Calculated properties

At the GGA-PBEsol level, neutral Si_C (site 5 of 5) in C5Si4Ta (R3m) (vs. pure elements, 40 atoms/cell) shows an E_form of 3.3 eV.

At the GGA-PBEsol level, Co substituting for Pt in Ir6Pt (Immm) (25% Co) shows a density of states within about 0.4 eV of the Fermi energy of 1.018 states/eV per atom, a near-EF spin polarization of -0.97 % and a largest local magnetic moment (spin contribution) of 1.392 μ_B.